Calculated properties

initially bare Si(111), with adatoms and rest atoms (2×2), after adsorbing 2.6 H per nm², removal of one surface atom as SiH(g), 1.53 nm² cell
functional: RPBE//r2SCAN+rVV10
remark: not checked against measurements; a rebuilt layer, which a real surface needn't reach; an upper bound
removal energy of the most easily removed site found, with surface species providing any ligands: 4.75 eV

the gas-phase dissociative electron attachment e⁻ + BH(PH3) → B(PH3) + H⁻
functional: B2GP-PLYP-D3(BJ)//ωB97X-D3(BJ)
remark: not checked against measurements; a ground state's spin is unsure
minimum energy thermochemically required for the reaction at 0 K: 3.41 eV

strontium-doped Zn0.67Mg0.33O, rocksalt phase, doping level 8.33% of cation sites, cell and ions relaxed to zero stress, single Zn28Mg16Sr4O48 SQS cell
functional: r2SCAN+rVV10
effective coordination number around O: 5.6
average bond length of O: 2.139 Å

the gas-phase dissociative ionization e⁻ + FeI2(CO)3 → FeI2(CO)2 + CO⁺ + 2 e⁻
functional: ωB97M-V//ωB97X-D3(BJ)
remark: not checked against measurements; a ground state's spin is unsure
minimum energy thermochemically required for the reaction at 0 K: 14.39 eV